{"compound": "InSn", "space_group": "P4/mmm", "system": "+2% uniaxial strain along [100], other dimensions held", "method": "r2SCAN meta-GGA", "remark": "doubtful", "energy relative to the unstrained structure [meV atom⁻¹]": 3.018}
{"compound": "L21 ScCo2Sn", "method": "DFT-LDA", "total magnetic moment per atom [μB/atom]": 0.2, "experiment": "saturation moment per atom = 0.255 μB (at 4.2 or 5 K)"}
{"compound": "tetragonal Zn4Si", "space_group": "I4/m", "method": "DFT (PBEsol)", "enthalpy of formation [eV atom⁻¹]": 0.1}
{"compound": "CrB-type VB", "space_group": "Cmcm", "method": "DFT (PBEsol)", "softest optical mode frequency at q = 0 (negative if unstable) [cm^-1]": 291.6}
{"compound": "orthorhombic K4SiGeP4", "space_group": "I222", "method": "r2SCAN meta-GGA", "lattice parameter a [Å]": 6.216, "cell parameter along the b axis [Å]": 6.871, "length of lattice vector c [Å]": 13.02, "volumetric mass density [g/cm3]": 2.276, "mean nearest-neighbor separation [Å]": 2.711, "minimum first-shell coordination distance d_min of Ge [Å]": 2.347}
{"compound": "triclinic Sc4Te5S", "space_group": "P-1", "method": "r2SCAN meta-GGA", "mean atomic volume [Å³ per atom]": 28}
{"compound": "cubic HfPtCuIn", "space_group": "F-43m", "method": "PET-OMAD-S (machine-learned potential)", "arithmetic mean of the Voigt and Reuss shear moduli [GPa]": 38.26, "polycrystalline Young's modulus (Hill) [GPa]": 106.0, "stiffness matrix element C11 [GPa]": 172.9, "stiffness matrix element C12 [GPa]": 144.3, "stiffness matrix element C44 [GPa]": 72.05, "ν (Hill average)": 0.385}
{"compound": "orthorhombic WTiSiGe", "space_group": "Pmm2", "method": "PET-OMAD-S (machine-learned potential)", "remark": "without LO-TO splitting", "highest optical phonon frequency at Γ [cm^-1]": 409}
{"compound": "Ba2Ir2Zn", "space_group": "R-3m", "method": "HSEsol", "density of states within about 0.2 eV of the Fermi energy [states/eV per atom]": 0.427}
{"compound": "rhombohedral BaBi2Al2O7", "space_group": "R32", "system": "(0001) in-plane biaxial strain of +1.5%", "method": "r2SCAN+rVV10", "calculated band-gap energy [eV]": 3.9}
{"compound": "cubic LuCu4In", "space_group": "F-43m", "system": "(001) in-plane biaxial strain of +2.4%", "method": "r2SCAN meta-GGA", "volumetric mass density [g/cm3]": 9.806, "mean nearest-neighbor separation [Å]": 2.641, "minimum first-shell coordination distance d_min of Lu [Å]": 2.929, "maximum first-shell bond length around lutetium [Å]": 3.106, "strain component in the direction normal to (001) [%]": -2.051}
{"compound": "orthorhombic InGa4P5", "space_group": "Imm2", "method": "DFT (PBEsol)", "calculated band-gap energy [eV]": 1.4}
{"compound": "tetragonal Y2AsO2", "space_group": "I4/mmm", "method": "HSE06 hybrid DFT", "mean atomic volume [Å³ per atom]": 18}
{"compound": "rhombohedral In2Al3AsBi4", "space_group": "R3m", "method": "DFT-LDA", "mean atomic volume [Å³ per atom]": 31}
{"compound": "monoclinic SrPdIn", "space_group": "C2/m", "method": "r2SCAN meta-GGA", "total EPC strength λ": 0.419, "electronic mean free path at T = 300 K [nm]": 6.415}
{"compound": "BaCa2MgO", "space_group": "P4/mmm", "system": "on the lattice of BaSr2MgO", "method": "MACE-MPA-0 (machine-learned potential)", "softest optical mode frequency at q = 0 (negative if unstable) [cm^-1]": -147.2}